DFT results

DFT-LDA gives a neutral missing Mo atom (v_{Mo}) (next to 5 S and 1 Te) in a sheet of Mo3S5Te (calculated in a cell of 27 atoms) (remark: doubtful) a net spin moment of the cell of 0.002 μB.

rVV10 gives a neutral missing Te atom (v_{Te}) (site 1 of 3) in TiHf2Te6 (P-3m1) (calculated in a cell of 36 atoms) a density of states within about 0.4 eV of the Fermi level of 0.482 states/eV per atom.

r2SCAN+D3(BJ)-ATM predicts that the (11-20) facet of Hg2Cd3SeTe4 (R3m) (9.1-Å-thick slab) has a calculated smallest direct gap of 1.401 eV.

DFT (PBEsol) predicts that ZnHf2C (P2_1/m) has a density of states within about 0.4 eV of the Fermi level of 0.418 states/eV per atom.